DFT-PBE gives tetragonal BaPd2Sb2 (I4/mmm) a ΔE_f of -0.78 eV/atom.
DFT (r2SCAN) gives tetragonal ordered BaCd0.5Zn0.5OS (I-4m2) a crystal density of 5.50 g cm⁻³ and an energy of cohesion of 4.18 eV/atom.
DFT (r2SCAN) predicts that tetragonal ZrMnIr2 (P4/mmm) has a largest local moment of 3.91 μ_B, a saturation magnetisation μ_0M_s of 0.00 T, an abs(P(E_F)) of 0.0 % and an energy by which FM order is favored over the best competing order of -122 meV per magnetic atom.
DFT-PBE gives orthorhombic PbSO4 (Cmcm) a crystal density of 5.28 g cm⁻³, an energy above the convex hull of competing phases of -130 meV/atom and an energy of cohesion of 4.53 eV/atom. In experiments on PbSO4 (Pnma), the cohesive energy is 2390.4 kJ/mol (standard enthalpy of atomisation at 298 K). In experiments on PbSO4 (anglesite, Pnma), the density is 6.2 g/cm³.
r2SCAN+U predicts that triclinic CuCr2O7 (P1) has a crystal density of 3.47 g cm⁻³.
DFT-PBE predicts that orthorhombic Ca9Ag (Cmcm) has a crystal density of 1.99 g cm⁻³, an energy above the convex hull of competing phases of 6 meV/atom, an energy of cohesion of 2.04 eV/atom and a total density of states (TDOS) at E_F of 1.28 per eV per atom.
hybrid DFT (HSE06) gives orthorhombic LaScS3 (Pnma) a calculated band gap of 2.79 eV.
r2SCAN+U gives RbCoO2 (Pca21) a ΔE_f of -1.36 eV/atom.
r2SCAN+rVV10 predicts that monoclinic AgTcCl6 (Pc) has a volume per atom of 22.9 Å³/atom.
r2SCAN+D4 predicts that triclinic Al2Si3O8(OH)2 (P1) has a calculated difference between the minimum direct gap and the fundamental band gap of the freestanding monolayer of 0.01 eV, an IP of the freestanding monolayer of 8.14 eV, a work function difference ΔΦ between the two faces of a free-standing layer of 0.89 eV, a calculated band gap shift of the free-standing single layer relative to the bulk of 0.31 eV and a net magnetic moment per unit area of a freestanding monolayer of 0 μB per nm².
DFT (r2SCAN) predicts that the (111) tetragonal NiRhP surface (P4/nmm) (NM calculation) has a workfunction of 5.05 eV.
r2SCAN+U gives RbV2O5 (P1) (remark: the magnetic order is undecided) a largest local moment of 1.47 μ_B, a saturation magnetisation μ_0M_s of 0.03 T and an energy by which FM order is favored over the best competing order of -2 meV per magnetic atom.
DFT (r2SCAN) gives tetragonal Y3Co2N3 (I4/mmm) (remark: the magnetic order is undecided) a magnetic moment of 0.00 μ_B/atom.
DFT-PBE gives Y4In3Sn (Im-3m) a volume per atom of 26.9 Å³/atom.
DFT (r2SCAN) gives hexagonal Be2SiON2 (P6_3mc) a crystal density of 3.15 g cm⁻³, an energy above the convex hull of competing phases of 27 meV/atom and an energy of cohesion of 6.01 eV/atom.
DFT (r2SCAN) gives Re2BeSi3 (I41md) a ΔE_f of -0.44 eV/atom.